DFT results

According to DFT (PBEsol), Cd3SSeTe in Cm has an electron effective mass of 0.06 m₀. At the DFT (PBEsol) level, SnGe$_3$Si$_4$C$_8$ in No. 160 shows an electron effective mass of 0.33 m₀. According to DFT (LDA), LuBiAl$_2$O$_6$ in No. 146 has an electron effective mass of 0.45 m₀. At the DFT (LDA) level, ZrPtS$_2$Se$_2$ in No. 6 shows an electron effective mass of 0.36 m₀.